The neutral Sn_i defect in Sn8Si7C (Cm) (periodic cell with 48 atoms) was studied in PBEsol, where its largest shift of a host atom equals 1.912 Å.
The neutral Ti_i defect in titanium(III) sulfide (P-31c) (periodic cell with 40 atoms) was studied in r2SCAN, where its largest shift of a host atom equals 0.060 Å.
The neutral He_i defect in Cu6MoO8 (Pm-3) (periodic cell with 30 atoms) was studied in r2SCAN, where its largest shift of a host atom equals 0.012 Å.
The neutral F_i defect in NaFeAlH6 (P312) (periodic cell with 72 atoms) was studied in r2SCAN, where its largest shift of a host atom equals 0.371 Å.
The neutral V_Mn defect in LaMn2Al2C (P4/mmm) (periodic cell with 24 atoms) was studied in r2SCAN, where its largest shift of a host atom equals 0.542 Å.
The neutral Pd_i defect in Ba5Pd2Bi (Fmmm) (periodic cell with 32 atoms) was studied in r2SCAN, where its largest shift of a host atom equals 0.840 Å.
Within r2SCAN, the neutral B_i defect in Mg5Pt6Ni (Immm) (periodic cell with 36 atoms) is found to have a largest shift of a host atom of 0.345 Å.
Within r2SCAN, the neutral C_i defect in Mn2Fe3Ga3 (Pmmm) (periodic cell with 32 atoms) is found to have a largest shift of a host atom of 0.138 Å.
Within r2SCAN, the neutral H_i defect in Ti2NbRuAl4 (Pmmm) (periodic cell with 32 atoms) is found to have a largest shift of a host atom of 0.065 Å.
Within r2SCAN, the neutral In_i defect in ordered In0.5Ga0.5S0.75Te0.25 (Pm) (periodic cell with 32 atoms) is found to have a largest shift of a host atom of 2.725 Å.
The neutral H_i defect in Pd5Sn (R32) (periodic cell with 24 atoms) was studied in r2SCAN, where its largest shift of a host atom equals 0.077 Å.
Within r2SCAN, a neutral Al vacancy (next to 1 N) in GaAl2N2As (P1) (24-atom cell) is found to have a largest shift of a host atom of 0.448 Å.